Computed values

crystal	space group	method	result
cubic hafnium diphosphate	Pa-3	r²SCAN	elastic modulus c11 250 GPa; elastic modulus c12 86.4 GPa; elastic modulus c44 41.2 GPa
ErSi2	Cmcm	r²SCAN	elastic modulus c44 72.3 GPa; elastic modulus c55 83.2 GPa; elastic modulus c66 70.8 GPa
C4H3BF2LiNO4	Pnma	r2SCAN+rVV10	elastic modulus c11 29.5 GPa; elastic modulus c12 12.9 GPa; elastic modulus c13 11.1 GPa; elastic modulus c22 34.0 GPa; elastic modulus c23 10.1 GPa; elastic modulus c33 22.2 GPa
Mg2Sb2Yb	P-3m1	r2SCAN+rVV10	elastic modulus c11 90.7 GPa; elastic modulus c12 33.0 GPa; elastic modulus c13 24.8 GPa; elastic modulus c33 78.3 GPa; elastic modulus c44 35.4 GPa; elastic modulus c14 5.4 GPa